1. Cs2V4O9 (space group I-42d): PBEsol+DMFT at 600 K, paramagnetic largest DMFT instantaneous on-site magnetic moment (z component) 1.60 Bohr magnetons, largest long-lived local moment along one axis in paramagnetic DMFT 0.99 Bohr magnetons, Eg (DMFT, paramagnetic) 0.8 eV
2. tetragonal NbP (space group I41md, no. 109): r2SCAN meta-GGA theoretical density 6.44 g/cc, energy above the convex hull of competing phases -166 meV per atom, crystal binding energy relative to isolated atoms 6.02 eV per atom, total density of states (TDOS) at EF 0.05 per eV per atom [experiment: density 6.5 g/cm³ (tetragonal, 298 K)]
3. cubic CsN2Nb (space group Fd-3m, no. 227): r2SCAN meta-GGA mean atomic volume 22.0 A^3/atom
4. tetragonal Ga5NiSc (space group P4/mmm, no. 123): r2SCAN meta-GGA bulk elastic modulus 98 GPa
5. Cu5FeO8 (space group F-43m): r2SCAN+U theoretical density 5.90 g/cc, energy above the convex hull of competing phases 84 meV per atom
6. monoclinic In2O7V2 (space group Cm, no. 8): HSE06 hybrid DFT largest local moment 0.76 Bohr magnetons, magnetic polarization J 0.16 T
7. cubic Pb7SnTe8 (space group Fm-3m, no. 225): r2SCAN+rVV10 mean atomic volume 33.9 A^3/atom
8. monoclinic HfO4Sn (space group P2/c, no. 13): r2SCAN meta-GGA calculated band-gap energy 4.12 eV